In experiments on unstrained MnCo2Ge (L21, Fm-3m), the saturation moment per atom is 1.28 μB (spontaneous magnetisation at 4.2 or 5 K). Within DFT-PBEsol, MnCo2Ge [Fm-3m] (-1.5% biaxial strain in the (001) plane) is found to have a net magnetic moment μ of 1.25 μB/atom. HgMg3STe3 [P3m1] was studied in DFT-r2SCAN, where its density equals 4.573 g cm⁻³, its mean nearest-neighbour (NN) spacing equals 2.671 Å, its unit-cell parameter a equals 4.468 Å, its c lattice constant equals 14.46 Å and its average Mg-site bond length (4 nearest neighbors) equals 2.709 Å. CaF2-type PtAl2 (+2.4% uniaxial deformation along [111], cell otherwise fixed) was studied in rVV10+SOC, where its lowest q = 0 optical phonon frequency ν_opt (minus sign if imaginary) equals 209.2 cm^-1. Within rev-vdW-DF2, Rh3AsP [I212121] (under biaxial strain of +2.4% in the (100) plane) is found to have an electronic density of states near the Fermi level (within about 0.2 eV) of 0.520 states/eV per atom. ScMnNiPt [F-43m] (keeping the ScMnRhPt lattice) was studied in DFT-PBEsol (remark: without LO-TO splitting), where its top zone-centre optical mode equals 241 cm^-1. Within DFT-PBEsol, BaGa2Te4 [P4/nbm] is found to have an E_f of -0.76 eV per atom. Within HSE03, CdCuOS [P4/nmm] (remark: doubtful: it relaxed to a cell whose proportions differ from the given one's by over 8%) is found to have a lowest q = 0 optical phonon frequency ν_opt (minus sign if imaginary) of 16.49 cm^-1. Within WC, Nb5Mo3 [P4/mmm] is found to have a mean atomic volume of 16.6 Å3/atom. Hf3Nb5Ru4 [I4/mmm] (uniaxial strain ε = -1% along [001]) was studied in DFT-r2SCAN, where its electronic density of states near the Fermi level (within about 0.4 eV) equals 0.717 states/eV per atom, its strain energy per atom equals 0.713 meV per atom and its uniaxial stress σ (positive in tension) equals -1.247 GPa. BSi2As [I-42d] was studied in SevenNet-0 (machine-learned potential), where its bulk modulus K equals 80 GPa. BaMg2AgGa [I4mm] (on the lattice of BaMg2InGa) was studied in DFT-PBEsol, where its product of resistivity and electron mean free path along the c direction equals 17.06 10⁻¹⁶ Ω m². CoCu2Sn2 [P-6m2] was studied in DFT-r2SCAN, where its mean atomic volume equals 16.0 Å3/atom.